## HgMnO3 (R-3), neutral Mn-on-Hg antisite, 30-atom cell
r2SCAN+rVV10 results
total spin magnetic moment of the cell: 5 μ_B
largest local magnetic moment (spin contribution): 4.218 μ_B

## (100)-oriented In<sub>3</sub>Pd<sub>2</sub>Mg<sub>2</sub> surface (C2/m, #12), 13.7 Å thick layer
vdW-DF-cx results
work function: 4.2 eV

## (010)-oriented LaRb<sub>3</sub>Cl<sub>6</sub> surface (C2/m, #12), 16.0 Å thick layer
HSE06 results
average distance from each atom to its closest neighbor: 2.919 Å
film thickness t from the outermost nuclear positions: 15.07 Å
shortest interatomic distance d<sub>min</sub>: 2.698 Å

## 4H-zinc sulfide (P6<sub>3</sub>mc, #186), C-for-S substitution (site 1 of 2), substitution level 1/16
HSE06 results
remark: doubtful
total spin magnetic moment of the cell: 2 μ_B

## (10-10)-oriented Zn<sub>2</sub>Sc<sub>2</sub>O<sub>5</sub> surface (P-3m1, #164), 11.0 Å thick layer
HISS results
electron affinity: 2.8 eV

## Al<sub>4</sub>NiPtRu<sub>2</sub> (P4mm, #99), In-for-Ru substitution (14-fold site), substitution level 1/8
GGA-PBEsol results
D(E) averaged from about 0.4 eV below to about 0.4 eV above E<sub>F</sub>: 0.338 states/eV per atom

## (100)-oriented Au<sub>2</sub>Sc<sub>2</sub>Mg surface (P4/mbm, #127), 15.3 Å thick layer
GGA-PBEsol results
remark: doubtful: the cells may differ in a second way, such as a distortion that only some of them made, so their differences needn't come from the stated change
D(E) averaged from about 0.2 eV below to about 0.2 eV above E<sub>F</sub>: 0.770 states/eV per atom

## AlCrTaC, (10-10) thin film, ~8 Å thick, indexed on the ordered crystal's axes
r²SCAN results
remark: doubtful
work function: 4.3 eV

## zinc aluminum selenide (P-42m, #111)
HSE12 results
theoretical largest eigenvalue gap in the neighborhood of the Fermi level: 3.441 eV
theoretical E<sub>LUMO</sub> − E<sub>HOMO</sub>: 3.441 eV
experimental value: ZnAl2Se4 (I-4): band gap = 3.5 eV (single crystal, 298 K)

## AlGa<sub>2</sub>Ta (I4/mmm, #139)
HSE06 results
D(E) averaged from about 0.2 eV below to about 0.2 eV above E<sub>F</sub>: 0.117 states/eV per atom

## In<sub>3</sub>Y<sub>9</sub>O<sub>2</sub> (P-3m1, #164), neutral O vacancy, 28-atom cell, chemical potentials of the pure elements
HSE06 results
remark: doubtful: it includes the strain energy of another functional's geometry
formation energy: 6.3 eV

## CuAgBa<sub>2</sub> (P-1, #2), neutral C interstitial, 32 atoms per supercell
GGA-PBEsol results
D(E) averaged from about 0.4 eV below to about 0.4 eV above E<sub>F</sub>: 0.710 states/eV per atom

## Sr2Sn, (001) film, about 10 Å thick, with Eu for the outermost Sr
r²SCAN results
valence band maximum below the vacuum level: 2.7 eV

## TiV3 (Cmcm), (001) surface, 10.5 Å film
HSEsol results
work function: 4.7 eV

## (010)-oriented AlIn<sub>3</sub>N<sub>2</sub>As<sub>2</sub> surface (Cm, #8), 7.3 Å thick layer
r2SCAN+rVV10 results
electron affinity: 4.5 eV

## In2Ga2As3Sb (Pmm2), neutral Sb-on-Ga antisite (next to 2 As and 2 Sb), 32-atom cell
GGA-PBEsol results
theoretical E<sub>LUMO</sub> − E<sub>HOMO</sub>: 0.000 eV

## PdTaF6, sheet
GGA-PBEsol results
theoretical largest eigenvalue gap in the neighborhood of the Fermi level: 1.726 eV
theoretical E<sub>LUMO</sub> − E<sub>HOMO</sub>: 0.000 eV

## BiPt<sub>2</sub>Y<sub>2</sub> (P4/mbm, #127), neutral Y vacancy, 30-atom cell, chemical potentials of the pure elements
SOGGA results
remark: doubtful: it includes the strain energy of another functional's geometry
formation energy: 4.5 eV

## sylvanite (AgAuTe<sub>4</sub>), neutral Ag vacancy, 24-atom cell, chemical potentials of the pure elements
PET-MAD-S 1.6 (machine-learned potential) results
formation energy: 0.6 eV

## (110)-oriented SnRu surface (Pm-3m, #221), 4.5 Å thick layer
r²SCAN results
γ<sub>surf</sub>: 1.3 J/m^2

## (110)-oriented SnCu<sub>2</sub>LaSb surface (P4/nmm, #129), 8.8 Å thick layer
BEEF-vdW results
remark: doubtful: the cells may differ in a second way, such as a distortion that only some of them made, so their differences needn't come from the stated change
work function: 4.0 eV

## (10-10)-oriented Al<sub>3</sub>AuY<sub>3</sub>Ge<sub>2</sub> surface (P-62m, #189), 6.0 Å thick layer
r²SCAN results
γ<sub>surf</sub>: 1.1 J/m^2

## BiCuCaBaO<sub>5</sub> (P4mm, #99), neutral Ca vacancy, 36 atoms per supercell
r2SCAN+rVV10 results
remark: doubtful
DOS spin polarization near E<sub>F</sub>: -13.99 %
total spin magnetic moment of the cell: 1.376 μ_B
largest local magnetic moment (spin contribution): 0.239 μ_B

## Ga<sub>5</sub>InP<sub>4</sub>As<sub>2</sub> (C222, #21), Se-for-As substitution, substitution level 1/4
PET-OMAD-S (machine-learned potential) results
substitution energy E<sub>sub</sub>: -0.3 eV